{"compound": "bare W(110)", "system": "reaction Mo(NMe2)4 → C8H23MoN4* + H* (by C-H scission; Mo(NMe2)4 = tetrakis(dimethylamido)molybdenum) at a full inhibitor layer of aniline (bound by aniline → C6H6N* + ½ H2; 2.0 per nm²), 1.48 nm² cell, gas at 10 Pa", "method": "transition-state theory on rev-vdW-DF2//r²SCAN+rVV10", "remark": "not checked against measurements; an unconfirmed saddle; with estimated vibrations", "Ea(from adsorbed state, 250 °C) in the Arrhenius rate law [eV]": 0.51, "log10 k_fwd (k_fwd in s⁻¹, adsorbed reactant) at 250 °C": 3.7, "log10 of the back-reaction rate constant in s⁻¹ at 250 °C": 3.9, "base-10 logarithm of the reactive sticking coefficient, 250 °C": -8.0}